{"compound": "amorphous SiO2 with 4.1 OH/nm²", "system": "reaction O-H* + AlMe2(OiPr) → O-AlMe2* + iPrOH (AlMe2(OiPr) = isopropoxodimethylaluminium) at a full inhibitor layer of bis(dimethylamino)dimethylsilane (bound by SiMe2(NMe2)2 + H* → SiC4H12N* + C2H7N; 2.1 per nm²), 1.45 nm² cell", "method": "rev-vdW-DF2//r2SCAN+rVV10", "remark": "not checked against measurements; one patch of a glass that a learned potential made; the slab has a lower form; the top may be a constrained point on the way into the layer", "ΔETS (vs. separated reactants) [eV]": -0.57}
{"compound": "Ru(0001) (clean surface)", "system": "reaction HfCl4 → HfCl3* + Cl* at a full inhibitor layer of pyridine (bound by pyridine → pyridine*; 2.5 per nm²), less one molecule per cell,, 1.57 nm² cell", "method": "rev-vdW-DF2//r2SCAN+rVV10", "remark": "not checked against measurements; an unconfirmed saddle; the inhibitors move aside, over an unknown barrier", "ΔETS (vs. separated reactants) [eV]": -1.87, "Ea from the adsorbed state [eV]": 0.80, "change in transition-state energy on inhibition, inhibited minus uninhibited, most favourable site on each surface [eV]": 0.45}
{"compound": "amorphous Si3N4 with 4.3 NH2 and 4.3 NH per nm²", "system": "reaction [C2H3O2]* + MoO2Cl2 → Cl* + [C2H3O2]MoO2Cl at a full inhibitor layer of acetic acid (bound by AcOH + NH2* → C2H3O2* + NH3; 4.3 per nm²), less one molecule per cell,, 1.16 nm² cell", "method": "rev-vdW-DF2//r2SCAN+rVV10", "remark": "not checked against measurements; from a constrained structure, not a true saddle; its edge-sharing tetrahedra may be unusually reactive; one patch of a glass that a learned potential made; the slab has a lower form", "ΔETS (vs. separated reactants) [eV]": 0.70, "Ea from the adsorbed state [eV]": 1.77}
{"compound": "W(110) (clean surface)", "system": "reaction AlMe3 → AlMe2* + Me* (AlMe3 = trimethylaluminium) at a full inhibitor layer of butanethiol (bound by BuSH → C4H9* + S* + ½ H2; 2.7 per nm²), 1.48 nm² cell", "method": "rev-vdW-DF2//r2SCAN+rVV10", "remark": "not checked against measurements; the inhibitors move aside, over an unknown barrier; the top may be a constrained point on the way into the layer", "ΔETS (vs. separated reactants) [eV]": 0.15}